formula	space group	method	C_abs/V of a small sphere in water (400–700 nm) [μm²/μm³]	C_abs/V of a small sphere in water (700–1350 nm) [μm²/μm³]
SmRhSn	P-62m	r²SCAN	12	5.6
YMg2Sb2	P-3m1	r2SCAN+rVV10	9.8	11
Y2Ir3Si4	Cmce	r²SCAN	16	5.9
MgHf3Rh4	R-3m	r²SCAN	15	9.6
Sr2CaMg3Sn4	P-4m2	r²SCAN	13	8.1
Rh2SiSb	Pmn21	r²SCAN	11	3.6
La6PtSe3S2	C2/m	r2SCAN+rVV10	22	15
Ca2Cu2Ga	C2/c	r²SCAN	32	4.8
Pd2AuO4	I41/a	r²SCAN	13	8.2
SmPdCd	P-62m	r²SCAN	21	6.4
ordered Sc2Mg0.5Zn0.5Ir	R-3m	r²SCAN	15	8.9
La3ScNi8	R3m	r²SCAN	12	4.0
LaNiIn	Pnma	r²SCAN	14	4.6
ordered Mg0.5Zn0.5Au	I-4m2	r²SCAN	13	2.4
Cu4GaP10	R3m	r²SCAN	5.8	2.6
La4Pt3Cu	Pmm2	r²SCAN	18	8.8
Mg5Rh4Cu	P4/mmm	r²SCAN	24	4.9
MnFe	Pmma	r²SCAN	13	5.2
La3Rh2Pt7	R-3m	r²SCAN	14	3.7
CoTeSe	P3m1	r2SCAN+rVV10	18	6.6
C14 PrMn2	P6_3/mmc	r²SCAN	19	4.4
PdPt9Al2	P4/mmm	r²SCAN	14	3.6
Ti2RhSn	P4/mmm	r²SCAN	17	5.3
SrScIn2	Pmma	r²SCAN	18	5.7